Formula & Space group & Functional & Result \\
\hline
rhombohedral Li₂MgNiF₆ & R3 & r²SCAN+U shifted to the HSE06 gap & n_∞ 1.44; optical dielectric constant 2.06; 589 nm refractive index 1.44; birefringence Δn at long wavelengths 0.002; Δn at 589 nm 0.002; V-number 97 \\
orthorhombic K₃FeAs₂ & Ibam & r²SCAN+rVV10 shifted to the HSE06 gap & n_∞ 2.66; optical dielectric constant 7.08; 589 nm refractive index 3.07; birefringence Δn at long wavelengths 0.294; Δn at 589 nm 0.460; E_onset (direct absorption, α = 1/μm) 1.50 eV \\
monoclinic Nb₂Fe₂BiSb & Pm & r²SCAN shifted to the HSE06 gap & n_∞ 4.44; optical dielectric constant 19.7; 589 nm refractive index 6.29; birefringence Δn at long wavelengths 0.002; Δn at 589 nm 0.036; E_onset (direct absorption, α = 1/μm) 2.06 eV \\
monoclinic CsMnInBr₄ & P2₁/m & r²SCAN+U+rVV10 shifted to the HSE06 gap & n_∞ 1.95; optical dielectric constant 3.80; 589 nm refractive index 2.03; birefringence Δn at long wavelengths 0.074; Δn at 589 nm 0.097; V-number 16 \\
monoclinic SrTe₂ & C2/c & r²SCAN+rVV10 shifted to the HSE06 gap & n_∞ 4.22; optical dielectric constant 17.8; birefringence Δn at long wavelengths 3.609; Δn at 589 nm 1.313; E_onset (direct absorption, α = 1/μm) 0.81 eV; calculated absorption onset energy minus bandgap 0.12 eV \\
tetragonal NaLaCd₂O₄ & I4/mmm & r²SCAN shifted to the HSE06 gap & n_∞ 2.10; optical dielectric constant 4.42; 589 nm refractive index 2.20; birefringence Δn at long wavelengths 0.004; Δn at 589 nm 0.015; E_onset (direct absorption, α = 1/μm) 2.69 eV \\
monoclinic RuP₃O₉ & P2₁/c & r²SCAN shifted to the HSE06 gap & n_∞ 1.62; optical dielectric constant 2.61; 589 nm refractive index 1.66; birefringence Δn at long wavelengths 0.057; Δn at 589 nm 0.072; E_onset (direct absorption, α = 1/μm) 2.51 eV \\
orthorhombic Rb₂BO₂(OH) & Pnma & r²SCAN shifted to the HSE06 gap & n_∞ 1.55; optical dielectric constant 2.39; 589 nm refractive index 1.56; birefringence Δn at long wavelengths 0.047; Δn at 589 nm 0.049; V-number 63 \\